Simulation summary

Formula	Case	Theory	Remark	Activation barrier [eV]	Reverse barrier (from the adsorbed products) [eV]	Overall barrier (largest rise from any state to a later one, desorption included) [eV]
non-crystalline SiO₂ with 4.1 surface OH per nm²	reaction O-H* + O-Ni(iPr-amd)* → (O)2Ni* + HiPr-amd (later ligand exchange; following O-H* + Ni(iPr-amd)2 → O-Ni(iPr-amd)* + HiPr-amd; the grafted Ni is bonded to one O of the surface; iPr-amd = N,N'-diisopropylacetamidinato), 1.45 nm² supercell	r2SCAN+rVV10	this method missed its lab check on barriers; may be largely strain; one patch of a glass that a learned potential made	0.20	0.63	2.58